Computed values

- single Sb-for-Nb substitution 1.2 Å under the terminating Si plane of NbSi<sub>2</sub>(10-12), optimized geometry has Sb off its nominal site: RPBE on rescaled rev-vdW-DF2 geometries (remark: the same calculation in rev-vdW-DF2 missed its lab check on pure metals; reference state: metastable, as a structure with a displaced host atom lies lower) E<sub>seg</sub> (vs. equivalent site 4.1 Å deep, negative when this site is preferred) -3.05 eV
- gaseous BCl2(NH2), name: aminodichloroborane: PBE0-D3(BJ)//ωB97X-D3(BJ) vertical ionization potential 10.74 eV
- H<sub>2</sub>S on AlN(10-10) with NH<sub>2</sub> on all top Al sites and H on all top N sites, one per site, molecularly adsorbed at 1.08 per nm²: RPBE-D3//r²SCAN+rVV10 (remark: not checked against measurements; at best metastable, as a reacted form is lower in r2SCAN+rVV10) electronic adsorption energy ΔE<sub>ads</sub>, exothermic negative -0.37 eV
- bare Cu(111) slab, reaction [C6H13S]* + Ru(EtCp)2 → EtCp* + [C6H13S]Ru(EtCp) (Ru(EtCp)2 = bis(ethylcyclopentadienyl)ruthenium) at a full inhibitor layer of hexanethiol (bound by HexSH → C6H13S* + ½ H2; 6.1 per nm²), surface cell area 1.48 nm², p = 10 Pa: transition-state theory on r²SCAN+rVV10 (remark: not checked against measurements; a structure isn't fully relaxed; an inhibitor lifts off the surface, over an unknown barrier; from a constrained structure, not a true saddle; its electronic state is in doubt; with estimated vibrations) base-10 logarithm of the Arrhenius A factor for reaction from the adsorbed precursor state in s⁻¹ at 250 °C 13.9, log10 of the first-order rate constant for reaction of the adsorbed species, in s⁻¹, at 250 °C -53.2
- amorphous InGaZnO4 of low density (4.75 g/cm³), Zn atom (with a share of the trapped electrons; neighbours O at 1.93, 1.94 and 2.03 Å; nearest metal In at 2.64 Å; 1.99 Å from the defect) at an O vacancy holding one H (charge -1; as H on metal; the missing O was bonded to 1 In, 1 Ga and 1 Zn; nearest metals In at 2.0 Å, Zn at 2.0 Å, Ga at 2.0 Å, Ga at 3.0 Å and Zn at 3.7 Å): LAK on r²SCAN geometries (remark: such values missed their lab check; a learned potential made the glass; it may ionize in a larger cell; metals trap two of the electrons, and in HSE06 such forms are almost never as stable as charge +1) ⁶⁷Zn quadrupolar coupling constant C_Q -12.2 MHz, EFG asymmetry parameter η 0.30
- tetragonal (P42/nmc) ZrO2 with Er on 6.25% of the cation sites and compensating vacancies on 1.56% of the O sites, clamped to the polar phase's (111) plane at +2% biaxial strain, in its own lowest orientation, one quasi-random Zr30Er2O63 cell: HSE06 on r²SCAN+rVV10 geometries (remark: not checked against measurements; the tetragonal cell is distorted, and is tetragonal only on average; 4f levels left out) theoretical E<sub>g</sub> (counting any defect levels) 5.6 eV
- unmodified molybdenum (110), ordered monolayer of the carboxylic acid C11H5F17O2 (R-COOH → RCOO* + ½ H2, R = 1H,1H,2H,2H-perfluorodecyl), 2.38 molecules per square nanometre, with 1 in the computational cell: rev-vdW-DF2 (remark: this kind of calculation missed its lab check; such changes were mostly too negative; a carboxylate has bent over, and binds through its carbon too) Φ<sub>coated</sub> − Φ<sub>uncoated</sub> 0.53 eV
- homogeneous gas reaction NbCl<sub>5</sub> + SiH<sub>2</sub> → Nb(SiH<sub>2</sub>Cl)Cl<sub>4</sub> (bond insertion): ωB97X-D3(BJ) bond length r(Nb–Cl) (reactant 1, reacting bond) 2.30 Å, Mayer bond order of the first reactant's reacting niobium–chlorine bond 1.13, q<sub>Hirshfeld</sub>(Nb) in the first reactant 0.74 e